Computed values

- Cu, (110)-oriented film, about 8 Å thick: PBE work function 4.12 eV
- ZrPtSi₂ (100) surface (Pmn2₁, #31), 4.1 Å film: LDA work function 4.68 eV
- NiPt (R-3m), (10-10) surface, 4.7 Å film: PBE work function 5.16 eV
- antifluorite Mg₂Pb (110) surface, 14.7 Å film: PBE (remark: doubtful) work function 3.62 eV
- Mo (Im-3m), (001) surface, 7.9 Å film: PBE work function 3.94 eV; vs measured: work function = 4.5 eV (single crystal, (001) face, thermionic emission)
- RuNiAl₂, (110)-oriented film, about 10 Å thick, with Ti for the outermost Al: PBE work function 4.70 eV
- Sn₂TeS₂Se (Cm, #8), 2D sheet, 1 layer: LDA (remark: doubtful) work function 5.48 eV
- RhGe, (100)-oriented film, about 9 Å thick: PBE work function 4.61 eV
- NbSSe (P3̄m1, #164), 2D sheet, 2 layers: LDA work function 5.87 eV
- HfN (101̄0) surface (P6₃/mmc, #194), 10.8 Å film: PBE work function 3.13 eV; vs measured: HfN (Fm-3m): work function = 3.7 eV
- VRuO₄ (010) surface (P2₁/c, #14), 7.1 Å film: LDA work function 5.60 eV
- ordered GaTe₀.₅Se₀.₅, antimony dopant on a tellurium site (Sb_Te) in a sheet, under +0.5% of biaxial strain in its plane, 25% Sb: PBEsol (remark: doubtful) work function 5.62 eV
- ordered W₀.₅Mo₀.₅Si₂ (110) surface (Cmme, #67), 3.9 Å film: PBEsol work function 5.06 eV
- TaMoSe₄, neutral missing selenium atom (v_Se) (next to 2 Mo and 1 Ta) in a sheet, 36-atom cell: PBE work function 5.18 eV
- NbW₂Mo₃ (010) surface (Cmm2, #35), 4.5 Å film: PBE work function 4.49 eV
- TaSiC₂ (112̄0) surface (P3m1, #156), 8.0 Å film: PBE work function 3.93 eV